## bare W(110) slab, tris(cyclopentadienyl)lanthanum adsorbed on a full inhibitor layer of (dimethylamino)trimethylsilane (bound by SiMe3(NMe2) → SiC5H14N* + ½ H2; 2.0 per nm²), less one molecule per cell,, 1.48 nm² supercell
optB88-vdW//r²SCAN+rVV10 results
remark: not checked against measurements
molecular adsorption energy (negative if bound): -2.23 eV

## bare Ru(0001), RuO4 adsorbed on a full inhibitor layer of 1-hexyne (bound by BuCCH → C6H9* + ½ H2; 6.3 per nm²), less one molecule per cell,, 1.57 nm² cell
r²SCAN+rVV10 results
remark: not checked against measurements; it binds more strongly between the inhibitors; the adsorbed precursor is ionized, so this holds only at about one per cell
molecular adsorption energy (negative if bound): -0.84 eV

## amorphous Al2O3 with 7.2 OH per nm², carrying the product of O-H* + RuCpEt(CO)2 → O-RuEt(CO)2* + CpH, H2 adsorbed, 1.11 nm² supercell
ωB97M-V//r²SCAN+rVV10 results
remark: not checked against measurements; one patch of a glass that a learned potential made; the precursor's own reaction is doubtful; the slab has a lower form
molecular adsorption energy (negative if bound): -0.07 eV

## pristine cubic TaN(100), distorted, MoO2Cl2 adsorbed on a full inhibitor layer of (dimethylamino)trimethylsilane (bound by SiMe3(NMe2) → SiC5H14N* + ½ H2; 1.9 per nm²), less one molecule per cell,, 1.54 nm² supercell
r²SCAN+rVV10 results
remark: not checked against measurements; a better pose may have been missed; its electronic state is in doubt; the ideal slab's distortion is peculiar to this cell
molecular adsorption energy (negative if bound): -5.55 eV